Relaxed structures from a DFT study of interstitial H in amorphous In2O3 (in cells of 150 atoms)

They can include metastable forms and reference structures, such as a clean host or a free molecule. Learned potentials proposed many of the starting structures, and made any amorphous part.

A periodic cell (HIn60O90, charge +1), relaxed in HSE06:
151
Lattice="12.582 0 0 0 12.582 0 0 0 12.582" pbc="T T T"
O 10.711 1.037 0.023
O 6.175 0.887 0.075
In 3.538 8.026 0.224
In 6.201 5.756 0.278
O 3.032 12.326 0.323
O 7.705 8.438 0.417
O 0.485 9.807 0.391
In 4.986 11.475 0.445
In 11.612 11.781 0.426
O 10.812 3.665 0.503
In 8.68 3.853 0.629
O 6.371 3.693 0.843
O 11.951 6.506 0.827
In 9.64 6.865 0.775
O 4.137 5.989 0.943
O 1.365 4.571 1.082
O 8.873 11.524 1.069
O 4.847 9.49 1.403
O 8.65 2.02 1.609
O 1.139 1.691 1.673
In 5.369 2.03 1.685
In 11.498 2.241 1.821
O 10.034 8.738 1.782
O 2.345 8.202 1.996
O 9.097 5.357 2.071
O 6.47 6.399 2.231
In 1.08 6.514 2.161
In 6.629 8.551 2.216
O 4.766 12.506 2.325
O 11.766 11.408 2.373
In 2.605 0.343 2.559
In 0.515 9.77 2.571
O 3.644 2.361 2.88
O 2.213 10.908 2.916
In 1.813 3.488 2.998
In 4.463 6.141 3.099
In 8.83 11.152 3.07
O 12.304 3.562 3.328
O 12.456 7.912 3.347
In 3.658 9.465 3.308
O 10.603 1.229 3.416
O 2.48 5.527 3.374
O 6.873 10.388 3.411
O 6.361 1.898 3.544
In 8.527 1.946 3.603
In 8.01 5.713 3.809
O 8.062 7.901 3.839
O 5.094 8.069 3.785
In 10.273 8.295 3.799
In 5.804 12.295 4.129
In 11.97 12.501 4.191
O 5.49 4.883 4.39
O 8.02 0.075 4.459
O 1.445 0.459 4.514
O 8.95 3.691 4.574
O 10.076 6.249 4.59
O 9.784 10.269 4.598
In 4.912 2.893 4.735
O 0.022 10.531 4.678
In 11.183 4.477 4.779
O 4.214 10.984 4.844
O 2.581 3.282 5.088
O 2.328 8.816 5.08
In 6.779 8.937 5.162
O 0.309 5.613 5.379
In 0.487 7.679 5.402
In 1.926 10.943 5.49
O 4.843 1.004 5.773
O 11.129 8.327 5.869
O 7.793 5.713 6.034
O 10.8 12.541 6.15
In 2.331 1.551 6.179
In 11.137 10.366 6.321
O 6.622 10.808 6.251
In 1.898 4.783 6.368
In 5.652 5.538 6.434
In 8.67 12.458 6.393
In 9.516 7.018 6.492
O 5.501 7.804 6.457
O 6.194 3.389 6.576
In 8.379 3.723 6.647
O 3.576 5.88 6.632
O 10.789 3.723 6.753
In 3.337 7.936 6.812
O 8.192 8.562 6.787
In 4.633 11.473 6.899
H 7.213 10.692 7.029
O 2.665 12.292 7.017
O 0.451 10.886 7.214
O 8.869 1.724 7.366
O 1.214 7.721 7.397
In 11.172 1.647 7.524
O 0.684 1.727 7.555
O 3.561 9.834 7.584
O 3.368 2.766 7.702
In 5.266 1.925 7.853
In 6.744 8.026 8.137
O 8.457 11.399 8.093
O 0.922 4.66 8.244
O 10.326 6.56 8.313
O 6.053 5.997 8.495
In 0.454 9.327 8.54
O 10.861 9.698 8.475
O 5.523 12.47 8.46
In 1.209 12.417 8.63
O 8.702 4.216 8.726
In 11.158 4.671 8.695
O 11.612 0.146 9.182
In 1.926 3.043 9.228
O 3.22 7.495 9.18
O 5.846 9.508 9.294
O 10.771 2.669 9.429
In 8.559 2.197 9.514
O 6.416 2.312 9.495
In 1.335 6.37 9.626
In 3.705 9.524 9.599
In 10.036 11.332 9.621
In 9.96 8.142 9.658
O 1.732 10.628 9.717
In 6.947 11.54 9.681
O 7.921 7.44 9.802
In 4.526 6.064 9.89
O 2.254 1.128 9.964
In 7.636 5.386 9.994
O 0.082 8.031 10.017
O 2.853 4.808 10.261
O 8.586 0.217 10.437
O 12.09 5.454 10.405
O 8.565 9.878 10.45
In 11.775 1.503 10.861
O 5.813 4.779 10.952
O 0.719 2.944 11.25
In 6.738 8.841 11.171
In 5.93 2.701 11.467
O 8.185 2.697 11.511
O 5.251 7.377 11.517
O 10.847 10.738 11.47
O 3.504 9.774 11.623
O 6.279 10.887 11.572
O 10.361 7.957 11.693
O 0.538 0.045 11.821
In 1.807 10.958 11.8
O 1.885 6.89 11.912
In 12.503 8.011 12.046
In 2.12 1.517 12.12
O 8.257 5.645 12.055
In 12.338 4.673 12.264
O 3.834 2.783 12.354
In 2.961 4.731 12.37
In 8.426 0.741 12.543
In 9.324 9.761 12.517

A periodic cell (HIn60O90, charge +1), relaxed in r2SCAN:
151
Lattice="12.582 0 0 0 12.582 0 0 0 12.582" pbc="T T T"
O 6.131 0.939 0.127
O 10.672 1.058 0.077
In 6.222 5.819 0.242
In 3.47 8.029 0.242
O 10.792 3.691 0.434
O 7.582 8.43 0.397
O 0.396 9.893 0.443
In 11.482 11.744 0.446
O 3.017 12.387 0.37
In 4.965 11.602 0.514
In 8.648 3.806 0.624
O 6.346 3.748 0.843
In 9.716 6.75 0.798
O 4.13 6.027 0.937
O 11.948 6.488 0.852
O 1.37 4.579 1.033
O 8.873 11.456 0.956
O 4.862 9.508 1.317
O 8.443 1.968 1.629
O 1.192 1.74 1.694
In 5.595 2.045 1.832
In 11.632 2.354 1.775
O 9.973 8.676 1.797
O 2.234 8.197 1.972
O 9.093 5.273 2.094
In 1.026 6.438 2.245
O 6.483 6.379 2.216
In 6.617 8.518 2.276
O 11.404 11.335 2.45
O 4.821 12.512 2.411
In 2.669 0.355 2.628
In 0.414 9.763 2.624
O 2.141 10.91 2.75
O 3.747 2.396 2.853
In 1.899 3.505 2.985
In 9.06 11.06 2.97
In 4.494 6.134 3.094
O 12.379 3.815 3.189
In 3.575 9.47 3.277
O 6.995 10.349 3.313
O 2.52 5.528 3.401
O 12.418 7.859 3.384
O 10.786 1.459 3.453
In 8.655 1.905 3.632
O 6.43 1.822 3.75
O 5.016 8.082 3.746
In 7.963 5.636 3.83
In 10.247 8.179 3.821
O 8.031 7.813 3.899
In 5.973 12.176 4.117
In 11.94 12.524 4.221
O 8.276 12.574 4.299
O 5.606 4.913 4.392
O 1.44 0.46 4.501
O 8.921 3.69 4.576
O 10.088 6.176 4.593
O 0.002 10.541 4.648
O 9.663 10.096 4.663
In 4.933 2.926 4.794
In 11.216 4.417 4.784
O 4.037 11.031 4.779
O 2.626 3.276 5.061
O 2.277 8.769 5.09
In 6.976 9.136 5.203
O 0.372 5.511 5.455
In 0.497 7.574 5.462
In 1.902 10.922 5.535
O 4.642 1.119 5.888
O 11.169 8.266 5.884
O 6.587 11.188 5.947
O 7.846 5.688 6.104
O 10.702 12.439 6.108
In 2.35 1.54 6.179
In 11.062 10.291 6.323
In 2.007 4.711 6.448
In 8.465 12.254 6.378
In 5.747 5.632 6.46
In 9.508 6.996 6.495
O 5.615 7.941 6.455
O 6.163 3.447 6.64
O 10.778 3.527 6.684
In 8.374 3.644 6.653
O 3.661 5.902 6.666
In 3.418 7.965 6.776
O 8.312 8.664 6.778
In 4.633 11.536 6.807
O 2.628 12.289 7.067
O 0.398 10.892 7.182
O 8.755 1.596 7.346
In 11.099 1.484 7.482
O 0.638 1.701 7.54
O 1.246 7.673 7.48
O 3.54 9.882 7.522
O 3.281 2.909 7.714
In 5.182 1.972 7.88
O 10.675 6.364 8.031
In 6.882 8.172 8.176
O 8.485 11.289 8.171
O 0.894 4.632 8.277
O 6.163 6.159 8.536
In 0.483 9.355 8.519
O 10.886 9.55 8.505
O 5.418 12.485 8.458
In 11.252 4.478 8.598
In 1.18 12.433 8.634
O 8.72 4.183 8.72
O 11.605 0.057 9.194
O 3.255 7.548 9.156
In 1.903 3.038 9.292
O 10.739 2.565 9.397
O 5.829 9.523 9.37
In 8.512 2.16 9.501
O 6.36 2.264 9.524
In 1.351 6.41 9.539
O 8.393 7.449 9.536
In 3.663 9.597 9.549
In 10.552 7.647 9.631
In 10.041 11.213 9.592
In 6.901 11.601 9.591
O 1.7 10.648 9.745
In 4.555 6.097 9.843
O 2.225 1.11 10.009
In 7.73 5.476 9.967
O 0.093 8.071 10.057
H 8.419 8.912 10.12
O 2.84 4.874 10.209
O 11.934 5.56 10.346
O 8.587 0.164 10.435
O 8.309 9.81 10.552
In 11.722 1.45 10.872
O 5.864 4.825 10.911
O 0.649 2.966 11.216
In 5.866 2.738 11.483
O 8.151 2.665 11.508
O 5.196 7.38 11.515
In 6.319 9.108 11.462
O 10.777 10.661 11.45
O 6.17 11.14 11.533
O 3.489 9.779 11.605
O 10.404 7.905 11.716
O 0.48 0.052 11.91
O 1.846 6.914 11.86
In 1.801 11.002 11.855
O 8.296 5.655 12.043
In 12.552 8.046 12.136
In 2.089 1.561 12.162
O 3.776 2.851 12.204
In 12.331 4.72 12.19
In 2.966 4.79 12.329
In 8.376 0.7 12.52
In 9.287 9.622 12.508

A periodic cell (HIn60O90, charge +1), relaxed in HSE06:
151
Lattice="12.582 0 0 0 12.582 0 0 0 12.582" pbc="T T T"
O 10.699 1.052 0.05
O 6.161 0.94 0.168
In 3.47 8.008 0.232
In 6.236 5.809 0.255
O 7.549 8.485 0.413
O 0.406 9.866 0.415
In 11.5 11.742 0.426
O 3.013 12.361 0.354
O 10.814 3.699 0.469
In 4.969 11.623 0.534
In 8.664 3.81 0.624
O 6.352 3.737 0.843
O 11.969 6.481 0.833
In 9.755 6.724 0.784
O 4.135 6.005 0.931
O 1.381 4.58 1.039
O 8.867 11.458 0.984
O 4.858 9.533 1.311
O 8.527 1.986 1.629
O 1.188 1.732 1.687
In 5.539 2.061 1.824
In 11.618 2.333 1.788
O 9.979 8.617 1.774
O 2.259 8.199 1.957
O 9.08 5.282 2.086
O 6.477 6.383 2.222
In 1.051 6.47 2.213
In 6.6 8.524 2.285
O 11.456 11.335 2.416
O 4.787 12.527 2.424
In 2.642 0.358 2.625
In 0.414 9.78 2.604
O 2.138 10.911 2.763
O 3.722 2.412 2.867
In 1.879 3.511 3.004
In 9.011 11.104 2.993
In 4.489 6.129 3.091
O 12.369 3.744 3.242
In 3.574 9.479 3.264
O 6.976 10.355 3.333
O 10.761 1.402 3.428
O 2.51 5.531 3.374
O 12.432 7.881 3.367
In 8.639 1.919 3.631
O 6.414 1.831 3.715
O 4.99 8.077 3.716
In 7.986 5.657 3.83
In 10.248 8.192 3.804
O 8.027 7.829 3.903
In 5.942 12.189 4.131
In 11.94 12.518 4.21
O 8.252 0.02 4.329
O 5.571 4.91 4.401
O 1.436 0.463 4.499
O 8.923 3.686 4.592
O 10.095 6.19 4.593
O 9.701 10.109 4.615
O 0.004 10.557 4.643
In 4.934 2.926 4.793
In 11.229 4.439 4.804
O 4.042 11.028 4.784
O 2.605 3.283 5.085
O 2.279 8.791 5.078
In 6.979 9.143 5.213
In 0.496 7.606 5.447
O 0.371 5.547 5.456
In 1.902 10.935 5.512
O 4.648 1.128 5.874
O 11.163 8.28 5.88
O 6.587 11.194 5.946
O 7.845 5.692 6.09
O 10.691 12.437 6.118
In 2.354 1.542 6.185
In 11.081 10.307 6.305
In 2.003 4.744 6.435
O 5.618 7.94 6.44
In 8.452 12.278 6.405
In 5.744 5.634 6.455
In 9.511 7.002 6.49
O 6.168 3.449 6.64
O 3.659 5.92 6.629
O 10.798 3.549 6.697
In 8.372 3.657 6.664
In 3.413 7.974 6.75
O 8.3 8.648 6.781
In 4.631 11.528 6.81
O 2.629 12.278 7.046
O 0.405 10.878 7.177
O 8.768 1.612 7.355
O 1.261 7.703 7.446
In 11.1 1.493 7.485
O 0.632 1.673 7.523
O 3.582 9.862 7.535
O 3.301 2.872 7.731
In 5.201 1.973 7.879
O 10.619 6.356 8.067
In 6.864 8.165 8.173
O 8.477 11.312 8.192
O 0.939 4.632 8.276
O 5.456 12.493 8.42
O 6.144 6.16 8.536
In 0.484 9.343 8.51
O 10.886 9.576 8.51
In 11.292 4.49 8.601
In 1.179 12.422 8.617
O 8.679 4.173 8.731
O 11.598 0.063 9.195
O 3.242 7.507 9.169
In 1.932 3.038 9.296
O 10.752 2.58 9.393
O 5.824 9.495 9.381
O 6.36 2.244 9.541
In 8.512 2.166 9.511
O 8.367 7.464 9.54
In 3.66 9.552 9.546
In 1.367 6.391 9.593
In 10.514 7.706 9.608
In 10.031 11.232 9.603
In 6.891 11.61 9.603
O 1.701 10.635 9.724
In 4.566 6.094 9.872
O 2.201 1.107 9.995
In 7.731 5.493 9.967
O 0.07 8.045 10.026
H 8.377 8.934 10.146
O 2.866 4.851 10.252
O 12.008 5.507 10.353
O 8.572 0.173 10.451
O 8.284 9.822 10.583
In 11.745 1.447 10.854
O 5.885 4.827 10.921
O 0.67 2.94 11.228
In 5.898 2.731 11.494
O 8.166 2.663 11.52
O 5.207 7.377 11.534
In 6.291 9.13 11.479
O 10.735 10.667 11.465
O 6.076 11.151 11.494
O 3.451 9.724 11.583
O 10.403 7.897 11.697
In 1.806 10.977 11.834
O 0.491 0.025 11.888
O 1.834 6.918 11.858
O 8.302 5.658 12.046
In 2.093 1.528 12.15
In 12.545 8.034 12.105
O 3.796 2.804 12.229
In 12.356 4.691 12.203
In 2.993 4.734 12.359
In 8.407 0.712 12.537
In 9.278 9.612 12.533

A periodic cell (HIn60O90, charge -1), relaxed in r2SCAN:
151
Lattice="12.582 0 0 0 12.582 0 0 0 12.582" pbc="T T T"
O 6.129 0.887 0.012
O 10.681 1.063 0.077
In 6.176 5.776 0.295
In 3.532 8.111 0.31
O 3.058 12.366 0.338
O 7.714 8.378 0.373
In 4.992 11.492 0.388
O 10.786 3.66 0.474
O 0.396 9.846 0.456
In 11.502 11.752 0.476
In 8.654 3.816 0.648
In 9.558 6.878 0.722
O 11.792 6.536 0.826
O 6.328 3.71 0.859
O 8.966 11.488 0.924
O 4.146 6.013 1.007
O 1.307 4.524 1.078
O 4.897 9.518 1.398
O 8.348 1.958 1.6
O 1.251 1.735 1.688
In 5.69 1.957 1.806
In 11.719 2.339 1.766
O 9.909 8.807 1.85
In 1.133 6.574 2.009
O 9.075 5.349 2.073
O 2.378 8.335 2.121
O 6.493 6.431 2.237
In 6.684 8.551 2.206
O 4.928 12.473 2.324
O 11.479 11.32 2.472
In 2.752 0.388 2.611
In 0.527 9.78 2.624
O 3.792 2.376 2.825
O 2.217 10.98 2.81
In 9.187 10.91 2.926
In 1.92 3.557 2.994
In 4.493 6.186 3.148
O 12.405 3.71 3.257
O 2.496 5.611 3.334
O 12.476 7.863 3.327
In 3.689 9.555 3.327
O 7.079 10.313 3.316
O 10.827 1.417 3.387
In 8.724 1.857 3.585
O 6.49 1.801 3.738
In 7.99 5.616 3.842
O 5.131 8.129 3.807
In 10.326 8.144 3.829
O 8.079 7.78 3.978
In 6.123 12.151 4.025
O 8.458 12.493 4.157
In 11.995 12.525 4.231
O 5.594 4.875 4.36
O 1.47 0.473 4.503
O 8.982 3.646 4.546
O 10.126 6.15 4.594
In 4.952 2.877 4.739
O 9.746 10.034 4.709
O 0.08 10.527 4.662
In 11.257 4.402 4.792
O 4.199 11.057 4.801
O 2.588 3.312 5.025
O 2.346 8.789 5.125
In 6.806 8.916 5.146
In 0.578 7.576 5.396
O 0.359 5.529 5.481
In 1.969 10.918 5.585
O 11.244 8.215 5.914
O 4.42 1.291 5.961
O 6.536 12.316 6.026
O 7.848 5.661 6.078
O 10.799 12.499 6.104
In 2.316 1.576 6.168
In 11.126 10.289 6.315
In 8.564 12.38 6.308
O 5.574 7.653 6.444
H 6.672 10.094 6.39
In 1.961 4.667 6.471
In 5.676 5.47 6.462
In 9.622 6.878 6.523
O 6.215 3.368 6.596
In 8.404 3.654 6.635
O 3.58 5.881 6.586
O 10.768 3.695 6.754
In 3.414 7.941 6.833
In 4.718 11.632 6.826
O 2.654 12.301 7.072
O 0.443 10.871 7.207
O 8.895 1.674 7.364
O 8.559 8.392 7.405
In 11.131 1.604 7.501
O 0.646 1.742 7.512
O 1.223 7.683 7.483
O 3.646 9.901 7.475
O 3.251 3.033 7.783
In 5.142 1.977 7.889
In 6.703 8.001 8.15
O 8.552 11.398 8.092
O 0.812 4.629 8.265
O 10.454 6.526 8.372
O 6.037 5.919 8.515
O 10.937 9.679 8.506
In 0.453 9.362 8.592
In 1.202 12.472 8.618
O 5.335 12.478 8.645
O 8.721 4.209 8.731
In 11.15 4.631 8.756
O 3.332 7.599 9.106
O 11.642 0.156 9.186
O 5.82 9.527 9.283
In 1.872 3.118 9.353
In 1.298 6.435 9.38
In 9.649 8.195 9.423
In 8.519 2.179 9.491
O 6.364 2.414 9.476
O 10.76 2.653 9.458
In 3.686 9.672 9.542
In 10.063 11.347 9.574
In 6.958 11.501 9.562
O 1.764 10.742 9.725
In 4.51 6.116 9.903
O 2.201 1.172 9.999
In 7.583 5.305 10.012
O 7.724 7.385 9.952
O 0.663 8.216 10.223
O 2.727 5.016 10.28
O 8.586 0.219 10.409
O 12.12 5.615 10.417
O 8.518 9.88 10.358
In 11.75 1.483 10.896
O 5.738 4.802 10.996
In 6.638 8.851 11.186
O 0.65 2.98 11.272
O 10.9 10.73 11.403
In 5.824 2.712 11.472
O 8.136 2.706 11.494
O 5.159 7.401 11.571
O 10.292 7.962 11.554
O 3.512 9.833 11.626
O 6.354 10.909 11.566
In 1.77 10.969 11.847
O 0.5 0.062 11.937
In 12.385 8.03 12.032
O 3.733 2.898 12.145
O 8.235 5.596 12.065
In 2.112 1.546 12.161
In 12.291 4.747 12.244
In 2.918 4.834 12.395
O 1.793 6.917 12.419
In 9.296 9.74 12.365
In 8.392 0.708 12.487

A periodic cell (HIn60O90, charge -1), relaxed in HSE06:
151
Lattice="12.582 0 0 0 12.582 0 0 0 12.582" pbc="T T T"
O 6.141 0.9 0.039
O 10.696 1.073 0.052
In 6.181 5.765 0.298
In 3.538 8.11 0.307
O 3.064 12.364 0.315
O 7.71 8.407 0.367
O 0.406 9.841 0.444
In 4.995 11.508 0.396
O 10.803 3.673 0.517
In 11.503 11.771 0.47
In 8.67 3.824 0.645
In 9.564 6.885 0.715
O 11.802 6.538 0.812
O 6.321 3.701 0.857
O 8.967 11.494 0.933
O 4.154 6.001 0.994
O 1.302 4.531 1.081
O 4.894 9.529 1.391
O 8.382 1.98 1.602
O 1.257 1.741 1.682
In 5.671 1.964 1.814
In 11.733 2.345 1.782
O 9.909 8.778 1.841
In 1.149 6.59 1.997
O 9.058 5.367 2.062
O 2.398 8.334 2.119
O 6.484 6.442 2.231
In 6.676 8.556 2.187
O 4.914 12.476 2.329
O 11.501 11.322 2.451
In 2.737 0.39 2.611
In 0.527 9.794 2.613
O 3.784 2.375 2.837
O 2.219 10.98 2.791
In 9.177 10.925 2.928
In 1.921 3.564 3.009
In 4.501 6.18 3.135
O 12.414 3.674 3.305
O 2.508 5.607 3.301
O 12.491 7.881 3.325
In 3.683 9.56 3.314
O 7.081 10.312 3.293
O 10.826 1.388 3.361
In 8.731 1.859 3.582
O 6.483 1.794 3.727
In 8.03 5.63 3.85
O 5.12 8.133 3.789
In 10.336 8.148 3.818
O 8.08 7.778 3.983
In 6.122 12.139 4.01
O 8.457 12.503 4.168
In 11.996 12.524 4.226
O 5.555 4.872 4.377
O 1.468 0.477 4.488
O 8.977 3.638 4.554
O 10.144 6.158 4.607
In 4.961 2.872 4.745
O 9.799 10.036 4.663
O 0.093 10.548 4.655
In 11.285 4.421 4.82
O 4.188 11.041 4.8
O 2.575 3.311 5.042
O 2.338 8.786 5.147
In 6.761 8.891 5.115
In 0.575 7.588 5.406
O 0.385 5.545 5.489
In 1.967 10.908 5.582
O 11.245 8.225 5.915
O 4.421 1.308 5.976
O 6.525 12.261 6
O 7.854 5.66 6.07
O 10.783 12.488 6.101
In 2.312 1.567 6.16
In 11.139 10.295 6.301
In 8.542 12.391 6.322
O 5.568 7.648 6.449
H 6.754 10.055 6.368
In 1.974 4.668 6.48
In 5.675 5.475 6.468
In 9.623 6.891 6.529
O 6.213 3.378 6.609
In 8.403 3.66 6.639
O 3.579 5.885 6.609
O 10.773 3.697 6.758
In 3.405 7.939 6.85
In 4.707 11.635 6.819
O 2.645 12.288 7.051
O 0.445 10.846 7.206
O 8.893 1.683 7.362
O 8.569 8.377 7.441
In 11.121 1.594 7.501
O 0.625 1.695 7.466
O 1.219 7.686 7.497
O 3.677 9.892 7.488
O 3.246 3.012 7.804
In 5.138 1.988 7.9
In 6.703 8.012 8.145
O 8.534 11.423 8.108
O 0.835 4.618 8.269
O 10.431 6.503 8.376
O 6.028 5.94 8.521
O 10.927 9.686 8.512
In 0.436 9.355 8.601
In 1.191 12.463 8.598
O 5.351 12.487 8.615
O 8.691 4.196 8.741
In 11.159 4.622 8.753
O 3.326 7.591 9.118
O 11.63 0.151 9.186
O 5.82 9.516 9.286
O 10.761 2.648 9.448
In 1.893 3.133 9.378
In 1.298 6.428 9.384
In 9.646 8.194 9.427
In 8.508 2.181 9.499
O 6.352 2.389 9.497
In 3.684 9.655 9.544
In 10.046 11.348 9.581
In 6.945 11.509 9.568
O 1.755 10.735 9.715
In 4.517 6.128 9.92
O 2.147 1.175 9.988
In 7.583 5.324 10.01
O 7.724 7.391 9.952
O 0.621 8.188 10.214
O 2.736 5.03 10.297
O 8.57 0.227 10.42
O 12.134 5.572 10.41
O 8.514 9.883 10.372
In 11.768 1.477 10.877
O 5.753 4.807 10.994
In 6.641 8.858 11.182
O 0.65 2.974 11.282
O 10.877 10.752 11.416
In 5.835 2.718 11.484
O 8.145 2.709 11.502
O 6.305 10.911 11.544
O 5.17 7.404 11.58
O 10.297 7.972 11.556
O 3.478 9.805 11.612
In 1.769 10.968 11.835
O 0.506 0.055 11.94
In 12.39 8.036 12.039
O 3.721 2.898 12.119
O 8.235 5.598 12.069
In 2.109 1.54 12.156
In 12.291 4.743 12.249
In 2.915 4.827 12.407
O 1.8 6.924 12.432
In 9.298 9.745 12.371
In 8.412 0.727 12.496

A periodic cell (HIn60O90, charge -1), relaxed in r2SCAN:
151
Lattice="12.582 0 0 0 12.582 0 0 0 12.582" pbc="T T T"
O 6.105 0.871 0.037
O 10.672 1.063 0.127
In 6.167 5.766 0.23
In 3.512 8.079 0.319
O 7.694 8.379 0.419
In 4.988 11.469 0.425
O 3.05 12.35 0.37
O 10.779 3.653 0.462
O 0.356 9.872 0.48
In 11.494 11.756 0.5
In 8.643 3.817 0.62
In 9.517 6.885 0.742
O 6.311 3.702 0.824
O 11.785 6.523 0.83
O 4.115 5.989 0.935
O 8.901 11.51 0.967
O 1.26 4.514 1.07
O 4.84 9.509 1.41
O 8.315 1.982 1.63
O 1.219 1.719 1.726
In 5.664 1.953 1.813
In 11.668 2.342 1.795
O 9.941 8.829 1.855
In 1.076 6.534 2.022
O 9.071 5.336 2.058
O 2.27 8.315 2.079
O 6.486 6.403 2.16
In 6.591 8.507 2.295
O 4.888 12.452 2.354
O 11.394 11.337 2.504
In 2.723 0.355 2.626
In 0.437 9.764 2.65
O 3.769 2.362 2.817
O 2.123 10.961 2.863
In 1.886 3.513 2.987
In 9.139 10.953 2.955
In 4.442 6.125 3.06
O 12.374 3.673 3.306
O 2.448 5.553 3.314
In 3.6 9.496 3.342
O 7.05 10.297 3.309
O 10.742 1.421 3.411
O 12.425 7.84 3.359
In 8.638 1.852 3.629
O 4.968 8.017 3.722
O 6.424 1.765 3.763
In 7.921 5.608 3.794
In 10.281 8.105 3.812
O 8.058 7.766 3.928
In 6.012 12.108 4.089
O 5.64 4.901 4.25
O 8.315 12.496 4.234
In 11.935 12.566 4.269
O 8.902 3.665 4.544
O 1.436 0.475 4.558
O 10.107 6.122 4.613
In 4.916 2.918 4.737
O 12.523 10.545 4.679
In 11.202 4.353 4.842
O 9.534 9.99 4.769
O 4.068 11.055 4.798
O 2.651 3.275 5.027
O 2.235 8.832 5.12
In 7.293 9.222 5.275
In 0.508 7.544 5.427
O 0.332 5.484 5.519
In 1.866 10.97 5.538
O 4.627 1.11 5.883
O 11.17 8.234 5.911
O 6.623 11.168 5.949
O 7.799 5.693 6.059
O 10.694 12.502 6.113
In 2.43 1.551 6.213
In 5.645 5.712 6.311
O 5.623 7.978 6.35
In 11.025 10.308 6.335
O 3.557 5.997 6.42
In 8.421 12.401 6.378
O 5.924 3.623 6.542
In 2.005 4.661 6.454
In 9.538 6.902 6.502
In 8.169 3.634 6.576
O 10.693 3.562 6.774
In 3.39 8.019 6.767
In 4.666 11.521 6.833
O 7.635 1.644 6.966
O 8.362 8.545 7.012
O 2.647 12.275 7.079
O 0.374 10.912 7.216
O 1.184 7.688 7.476
In 11.222 1.549 7.611
O 0.703 1.724 7.555
O 3.552 9.893 7.56
O 3.292 2.953 7.716
In 5.417 1.931 7.754
H 9.515 1.158 8.135
In 6.698 8.049 8.136
O 8.552 11.36 8.123
O 0.843 4.622 8.243
O 6 6.021 8.43
O 10.277 6.505 8.372
O 10.882 9.647 8.521
O 5.465 12.443 8.504
O 8.649 4.105 8.646
In 0.437 9.375 8.566
In 11.143 4.625 8.702
In 1.242 12.45 8.668
O 3.272 7.554 9.101
O 11.722 0.132 9.309
In 1.914 3.072 9.305
O 5.799 9.515 9.31
In 1.285 6.429 9.388
In 8.517 2.115 9.478
O 6.366 2.364 9.514
O 10.824 2.735 9.558
In 9.768 8.164 9.591
In 3.659 9.592 9.601
In 10.067 11.369 9.601
In 6.959 11.47 9.597
O 7.799 7.383 9.846
O 1.741 10.699 9.759
In 7.594 5.298 9.925
In 4.504 6.096 9.866
O 2.246 1.148 10.034
O 2.737 4.977 10.242
O 0.493 8.184 10.176
O 12.075 5.612 10.369
O 8.519 9.837 10.396
O 8.553 0.165 10.466
O 5.769 4.794 10.918
In 11.765 1.528 10.965
In 6.664 8.822 11.196
O 0.711 2.998 11.283
O 10.854 10.732 11.443
In 5.812 2.701 11.469
O 8.153 2.676 11.488
O 5.162 7.392 11.53
O 10.304 7.972 11.635
O 6.319 10.877 11.577
O 3.464 9.799 11.657
In 1.754 10.977 11.876
O 0.5 0.076 11.991
O 8.238 5.599 12.006
In 12.413 8.04 12.074
In 2.127 1.544 12.182
O 3.74 2.896 12.176
In 12.262 4.747 12.203
O 1.773 6.898 12.344
In 2.856 4.807 12.358
In 9.259 9.762 12.432
In 8.367 0.719 12.52
